Calculated properties

- Ge dangling-bond defect of the Ge_2O≡Ge type near the interface of GeO₂ on Ge(001), 0.9 Å into the Ge from interface 1, total charge 0, reaction: Ge• + H2 → Ge-H + H: r²SCAN (remark: one path at one site in one model; not checked against measurements) reaction energy at infinite separation of reactants and products 1.70 eV
- Si_3≡Si• defect near the interface of SiO₂ on Si-strained Si₀.₇₅Ge₀.₂₅(001), 0.8 Å into the Si0.75Ge0.25 from interface 2, total charge 0, reaction: Si• + H2 → Si-H + H: HSE06 (remark: one path at one site in one model; an end point may not be fully relaxed; this method missed its lab check) reaction energy at infinite separation of reactants and products 1.17 eV